Simulation summary

Zr4ZnIn [C2/m]
functional: r²SCAN
imaginary part of the interband dielectric function at 3 eV: 19
imaginary part of the interband dielectric function at 5 eV: 7.6

Y4PdAg2Al [R-3m]
functional: r²SCAN
imaginary part of the interband dielectric function at 0.5 eV: 64
imaginary part of the interband dielectric function at 0.75 eV: 45
imaginary part of the interband dielectric function at 1 eV: 29
imaginary part of the interband dielectric function at 1.25 eV: 18
imaginary part of the interband dielectric function at 1.5 eV: 12
imaginary part of the interband dielectric function at 2 eV: 9.8

Ta3C [Pmmn]
functional: r²SCAN
imaginary part of the interband dielectric function at 3 eV: 17
imaginary part of the interband dielectric function at 5 eV: 13

SrCa5Mg4 [P4/mmm]
functional: r²SCAN
imaginary part of the interband dielectric function at 0.5 eV: 39
imaginary part of the interband dielectric function at 0.75 eV: 13
imaginary part of the interband dielectric function at 1 eV: 9.0
imaginary part of the interband dielectric function at 1.25 eV: 12
imaginary part of the interband dielectric function at 1.5 eV: 9.7
imaginary part of the interband dielectric function at 2 eV: 7.3

ZrTa2Ru [Immm]
functional: r²SCAN
imaginary part of the interband dielectric function at 0.5 eV: 25
imaginary part of the interband dielectric function at 0.75 eV: 19
imaginary part of the interband dielectric function at 1 eV: 28
imaginary part of the interband dielectric function at 1.25 eV: 32
imaginary part of the interband dielectric function at 1.5 eV: 34
imaginary part of the interband dielectric function at 2 eV: 35

Bi6O8F [R-3]
functional: r²SCAN
imaginary part of the interband dielectric function at 0.5 eV: 6.9
imaginary part of the interband dielectric function at 0.75 eV: 2.1
imaginary part of the interband dielectric function at 1 eV: 1.6
imaginary part of the interband dielectric function at 1.25 eV: 1.2
imaginary part of the interband dielectric function at 1.5 eV: 1.4
imaginary part of the interband dielectric function at 2 eV: 0.50

Rh4SiAs3 [Pm]
functional: r²SCAN
imaginary part of the interband dielectric function at 0.5 eV: 33
imaginary part of the interband dielectric function at 0.75 eV: 22
imaginary part of the interband dielectric function at 1 eV: 16
imaginary part of the interband dielectric function at 1.25 eV: 17
imaginary part of the interband dielectric function at 1.5 eV: 18
imaginary part of the interband dielectric function at 2 eV: 21

CaRhGa4 [Cmcm]
functional: r²SCAN
imaginary part of the interband dielectric function at 3 eV: 12
imaginary part of the interband dielectric function at 5 eV: 6.1

Ba2ZnSn2 [C2/m]
functional: r²SCAN
imaginary part of the interband dielectric function at 3 eV: 15
imaginary part of the interband dielectric function at 5 eV: 5.3

Pt2HfAl [P63/mmc]
functional: r²SCAN
imaginary part of the interband dielectric function at 3 eV: 16
imaginary part of the interband dielectric function at 5 eV: 9.3

ScZr2TiN4 [P2/m]
functional: r²SCAN
imaginary part of the interband dielectric function at 3 eV: 2.0
imaginary part of the interband dielectric function at 5 eV: 6.8

Hf5VSb2 [I4/mcm]
functional: r²SCAN
imaginary part of the interband dielectric function at 0.5 eV: 31
imaginary part of the interband dielectric function at 0.75 eV: 27
imaginary part of the interband dielectric function at 1 eV: 32
imaginary part of the interband dielectric function at 1.25 eV: 30
imaginary part of the interband dielectric function at 1.5 eV: 27
imaginary part of the interband dielectric function at 2 eV: 21

NbPtCu [P-6m2]
functional: r²SCAN
imaginary part of the interband dielectric function at 0.5 eV: 43
imaginary part of the interband dielectric function at 0.75 eV: 21
imaginary part of the interband dielectric function at 1 eV: 19
imaginary part of the interband dielectric function at 1.25 eV: 21
imaginary part of the interband dielectric function at 1.5 eV: 23
imaginary part of the interband dielectric function at 2 eV: 18

PuPdPt2 [P4/mmm]
functional: r²SCAN
imaginary part of the interband dielectric function at 0.5 eV: 63
imaginary part of the interband dielectric function at 0.75 eV: 32
imaginary part of the interband dielectric function at 1 eV: 11
imaginary part of the interband dielectric function at 1.25 eV: 7.6
imaginary part of the interband dielectric function at 1.5 eV: 9.1
imaginary part of the interband dielectric function at 2 eV: 24

Hf2AlSn [P21/m]
functional: r²SCAN
imaginary part of the interband dielectric function at 0.5 eV: 34
imaginary part of the interband dielectric function at 0.75 eV: 25
imaginary part of the interband dielectric function at 1 eV: 23
imaginary part of the interband dielectric function at 1.25 eV: 19
imaginary part of the interband dielectric function at 1.5 eV: 20
imaginary part of the interband dielectric function at 2 eV: 19

LaCuGa2 [Cmmm]
functional: r²SCAN
imaginary part of the interband dielectric function at 0.5 eV: 40
imaginary part of the interband dielectric function at 0.75 eV: 27
imaginary part of the interband dielectric function at 1 eV: 21
imaginary part of the interband dielectric function at 1.25 eV: 21
imaginary part of the interband dielectric function at 1.5 eV: 20
imaginary part of the interband dielectric function at 2 eV: 15